Within DFT (PBE), the (010) surface of Cd5Se2Te3 (Cm) (6.9 Å film) is found to have a calculated Eg of 1.4 eV. In experiments on bulk CdSe0.4Te0.6 (alloy), the band gap is 1.32 eV (minimum of gap versus composition).
Within DFT (PBE), orthorhombic Ni₂GeSi (Pmn2₁) is found to have a density of states within about 0.2 eV of the Fermi energy of 0.261 states/eV per atom.
Within hybrid DFT (HSE06), a Ti_Sn center in rhombohedral Mg₂SnSiO₆ (R3) (1 in every 4 substituted) is found to have a calculated largest spacing between adjacent energy levels near the Fermi level of 5.370 eV and a calculated E_LUMO − E_HOMO of 5.370 eV.
Within RPBE, the CrB-type CaSi (0 0 1) surface (9.7-Å-thick slab) (remark: doubtful: it includes the strain energy of another functional's geometry) is found to have an E_surf of 0.6 J m-2.
the cubic Ca₂Si (1 1 1) surface (12.4-Å-thick slab) was studied in DFT (PBEsol), where its electron affinity χ equals 2.2 eV.
Within revPBE+D3(BJ), a freestanding sheet of rhombohedral Ga₂TeSe (R3m) (2L) is found to have a cleaving energy of 0.5 J m-2.
monoclinic In₂GaAlSb₃As (Pm) was studied in DFT (LDA), where its formation energy per atom equals -0.1 eV/atom.
1T-TiSe₂ was studied in rev-vdW-DF2, where its density of states within about 0.2 eV of the Fermi energy equals 0.313 states/eV per atom and its mean Fermi speed equals 3.843 10⁵ m/s.
Within DFT (PBEsol), N substituting for O in Ba2ZrTiO6 (Fm-3m) (16.7% N) is found to have a total magnetic moment per cell of 1 Bohr magnetons and a largest local magnetic moment (spin contribution) of 0.865 Bohr magnetons.
Within DFT (PBE), a neutral Si_N center in willemite-II Si₃N₄ (28-atom supercell, Si-rich conditions) (remark: doubtful: it includes the strain energy of another functional's geometry) is found to have an energy of formation of 6.1 eV.
Within HSE06@PBE, monoclinic Cd₂HgZn₂S₅ (Cm) is found to have a calculated Eg of 1.8 eV.
Within DFT (PBEsol), trigonal CeOS (P3m1) is found to have a lattice parameter a of 3.853 angstrom and a c-axis length of 13.50 angstrom.
Within SevenNet-0 (machine-learned potential), a Cl_S center (next to 3 W) in hexagonal TaWS₄ (P6̄m2) (1 in every 16 substituted) (remark: doubtful: it includes the strain energy of another functional's geometry) is found to have a substitution energy of 0.5 eV.
the tetragonal La₂Ni₂In (1 0 1) surface (P4/mbm) (6.9-Å-thick slab) was studied in DFT (r2SCAN), where its density of states within about 0.2 eV of the Fermi energy equals 0.626 states/eV per atom.
A sheet of MnBi2Te4 (R-3m) (1 layer) was studied in PBE+D3(BJ), where its cleaving energy equals 0.4 J m-2.
Within Stillinger-Weber (force field), rhombohedral CdZn₄S₄Se (R3m) is found to have a G_Hill of 33.85 GPa, a Hill-averaged Young's modulus of 89.11 GPa, a single-crystal elastic constant C11 of 127.6 GPa, a single-crystal elastic constant C12 of 55.89 GPa, a single-crystal elastic constant C13 of 56.01 GPa and a single-crystal elastic constant C33 of 137.4 GPa.
Within r2SCAN+rVV10, a Hg_In center (site 2 of 2) in rhombohedral In₂ScGaO₆ (R3) (1 in every 8 substituted) is found to have a calculated largest spacing between adjacent energy levels near the Fermi level of 2.283 eV and a calculated E_LUMO − E_HOMO of 0.000 eV.
Within HSE06@PBE, a freestanding sheet of monoclinic Ge₄S₂SeTe (Pm) (2L) (remark: doubtful) is found to have an electron affinity χ of 3.3 eV.
Within DFT (PBE), hexagonal LaCl₃ is found to have a volume per atom of 27 Å^3/atom.
The (11-20) surface of α-LiGaO2 (R-3m) (8.7 Å film) was studied in DFT (PBEsol) (remark: doubtful: it includes the strain energy of another functional's geometry), where its E_surf equals 1.9 J m-2.
Within B3LYP, monoclinic KICl₂ (P2₁/c) is found to have a calculated largest spacing between adjacent energy levels near the Fermi level of 3.892 eV and a calculated E_LUMO − E_HOMO of 3.892 eV.
Within DFT (r2SCAN), rhombohedral Ag₄Al (R3̄m) is found to have a density of states within about 0.4 eV of the Fermi energy of 0.271 states/eV per atom.
Within PBE+D3(BJ), monoclinic NbSeSBr₂ (C2/m) is found to have a hole conductivity effective mass (directional harmonic mean) of 1.783 m_e.
A slab model of the (010) surface of Y₃Sc₂InN₆ (~7 Å slab cut parallel to the {110} planes of the tetragonal parent structure) was studied in AM05, where its electron affinity χ equals 2.3 eV.